Calculated properties

SCAN predicts that FrKLaAgCl6 (F-43m) has a mean electron mass of 0.50 electron masses.
r²SCAN gives Cu2FrHgS2 (C2/m, #12) a volume of 29.4 Å³ per atom.
r2SCAN+D3(BJ) gives Mg3LiAg2 (P4/mmm) a computed band gap of 0.00 eV.
SCAN predicts that CaHgSi2Zn (I-4m2, #119) has a density of states within about 0.2 eV of the Fermi level of 0.164 states/eV per atom.
PBEsol+DMFT predicts that rutile MoO2 (P42/mnm, #136) has a computed band gap of 0.00 eV.
PET-OMAD-S (machine-learned potential) predicts that β-W-type InNb3 (ε_biax = +2% in the (001) plane, all other strains zero) has an energy relative to the unstrained cell of 13.83 meV/atom and a mean in-plane stress, positive in tension of 5.756 GPa.
r²SCAN gives Co4Cu3 (R-3m, #166) a net moment of 1.01 μB per atom.
LDA gives C10H8I2N2Pt (C2/c, #15) a computed band gap of 1.54 eV.
HSE06+D3 gives C11H24Cl6In2Te2 (P-1, #2) a computed smallest direct gap of 4.642 eV and a hole mass (harmonic mean over directions) of 3.794 m_e.
vdW-DF2 gives Mg2S2Se3Zn3 (Imm2, #44) (ε_biax = +2% in the (010) plane, all other strains zero) a mean electron mass of 0.16 electron masses.
MS1 gives MgGa2SnN4 (Fmm2) a median energy of the optical transitions of 6.898 eV.
BEEF-vdW predicts that Mg2Pt4AlGa3 (C2) has a density of states within about 0.4 eV of the Fermi level of 0.359 states/eV per atom.